DFT results

## an extra N atom in amorphous W64B20N16, in one cell, at the highest saddle of the easiest endless path, with nearby atoms B 1.47, B 1.48, W 2.13, W 2.14, W 2.31 Å away, without zero-point energy
RPBE on rescaled r2SCAN geometries results
remark: not checked against measurements; exchange with the host's own atoms wasn't searched, and may be easier; for H in metallic glasses such barriers are mostly above the measured ones; a learned potential made the glass
activation energy of permeation (per atom, from N2 gas): 1.78 eV
activation energy of diffusion: 2.18 eV

## α-aluminum(III) oxide (space group R-3c), Si<sub>Al</sub>-Mg<sub>Al</sub>, charge -1, spin 1/2, about C1 symmetry, nucleus: O with 3 Al at 1.80 to 1.92 Å, 2.34 Å from the atom with the most spin
HSE06 results
remark: this charge is never the stable one
isotropic ¹⁷O hyperfine coupling a: -102 MHz
axial ¹⁷O hyperfine coupling b (A∥ = a + 2b): -12.1 MHz
quadrupole coupling eQVzz/h of ¹⁷O: 2.43 MHz
field-gradient asymmetry η: 0.72
net spin on the atom (in its Voronoi cell): 0.089 electrons
net s spin on the atom (in its PAW sphere): 0.011 electrons